InGaPSb in Pmm2, (100) surface, 18.9 Å film / SOGGA / electron affinity 4.18 eV
Hg₂O₃Zn in Cmc2₁, No. 36, (100) surface, film 15.8 angstroms in thickness / GGA-PBEsol / electron affinity 5.07 eV
BiGaSe3 in P21/m, (010) surface, 15.6 Å film / GGA-PBEsol (remark: doubtful: the cells may differ in a second way, such as a distortion that only some of them made, so their differences needn't come from the stated change) / electron affinity 4.30 eV
zinc-blende InP in F-43m, (110) surface, 14.5 Å film / WC / electron affinity 4.13 eV; vs measured: electron affinity = 4.38 eV (single crystal, (110) face, photoelectric threshold minus gap)
BrIPb in Pnma, No. 62, (010) surface, film 11.2 angstroms in thickness / PBEsol+D3(BJ) / electron affinity 3.69 eV
HgP2 in Pna21, (100) surface, 19.6 Å film / HSE06 hybrid DFT / electron affinity 3.24 eV
ordered In₀.₅Ga₀.₅P in Cm, No. 8, (010) surface, film 4.0 angstroms in thickness / GGA-PBEsol / electron affinity 3.73 eV
ordered W₀.₅Mo₀.₅Te₂ in Cmm2, No. 35, ultrathin sheet, number of layers: 2 / rev-vdW-DF2 / electron affinity 3.76 eV
AsCs₂F₆Rb in Fm3̄m, No. 225, (110) surface, film 10.0 angstroms in thickness / GGA-PBEsol / electron affinity 1.55 eV
cesium diiodobromide in Pnma, No. 62, (001) surface, film 14.5 angstroms in thickness / r2SCAN meta-GGA / electron affinity 4.03 eV
Ca4N2BrI in R-3m, (11-20) surface, 9.3 Å film / r2SCAN meta-GGA / electron affinity 1.91 eV
zinc polonide in F4̄3m, No. 216, (110) surface, film 6.7 angstroms in thickness / optB86b-vdW / electron affinity 3.98 eV
ordered HgS₀.₄Se₀.₄Te₀.₂ in I4̄m2, No. 119, (100) surface, film 8.7 angstroms in thickness / vdW-DF3-opt2 / electron affinity 4.96 eV
chalcopyrite BCuSe₂, (110) surface, film 7.4 angstroms in thickness / r2SCAN meta-GGA / electron affinity 3.93 eV
ordered W₀.₄Mo₀.₆S₀.₄Se₁.₆, ultrathin sheet / HSE06 hybrid DFT / electron affinity 3.70 eV
lutetium oxide bromide in R3̄m, No. 166, ultrathin sheet, number of layers: 2 / r2SCAN+D4 / electron affinity 3.21 eV
SrCoGe2O6 in C2/c, (001) surface, 7.9 Å film / r2SCAN meta-GGA / electron affinity 3.18 eV
Al₂O₇Si₂ in C2/m, No. 12, (010) surface, film 8.1 angstroms in thickness / HSE06 hybrid DFT / electron affinity 2.40 eV
Al₂In₃N₂P₃ in Imm2, No. 44, (100) surface, film 5.6 angstroms in thickness / HSE06 hybrid DFT / electron affinity 4.26 eV
AcAsOZn in P4/nmm, No. 129, (100) surface, film 4.1 angstroms in thickness / HSEsol / electron affinity 2.98 eV
GdLiO₂ in Pnma, No. 62, (100) surface, film 11.3 angstroms in thickness / HSEsol / electron affinity 2.05 eV
Pd₃S₈V₂ in P3̄m1, No. 164, ultrathin sheet, number of layers: 2 / HSE06+D3 / electron affinity 5.02 eV
K3In2Br5 in I4/mmm, (110) surface, 6.5 Å film / HSE06 hybrid DFT / electron affinity 1.66 eV
In6TeS2Se3, sheet / r2SCAN+D3(BJ)-ATM+SOC (remark: doubtful) / electron affinity 4.16 eV